Calculated properties

Calculations on a (11-20)-oriented surface of Pd$_2$AsTe (P-6m2) (7.9 Å thick film) with optB86b-vdW yield a work function Φ of 4.94 eV.

With HSE12s, we obtain for a (10-10)-oriented slab of Sc$_3$Pt$_2$ (approximately 12 Å thick, with Pd on the outermost Pt sites) a work function Φ of 3.73 eV.

With TM, we obtain for a (110)-oriented surface of SrCaAg (C2/m) (12.1 Å thick film) a work function Φ of 2.56 eV.

With DFT (PBEsol), we obtain for a (001)-oriented surface of WPt$_8$ (I4/mmm) (7.8 Å thick film) a work function Φ of 5.55 eV.

Calculations on a (10-11)-oriented surface of Pt$_4$Ag (R-3m) (9.5 Å thick film) with r²SCAN+SOC yield a work function Φ of 5.31 eV.

Calculations on the (101) surface of Zr4CoPt (P4/mcc) (8.3 Å film) with HSE12+SOC yield a work function Φ of 3.58 eV.

Calculations on a (100)-oriented slab of RuRh$_8$ (approximately 8 Å thick, {110} in cubic notation, with nickel replacing the outermost rhodium) with HSE06 hybrid DFT (remark: doubtful) yield a work function Φ of 4.37 eV.

With HSE06 hybrid DFT, we obtain for a (10-10)-oriented surface of CoNiAs (P-62m) (10.4 Å thick film) a work function Φ of 4.85 eV.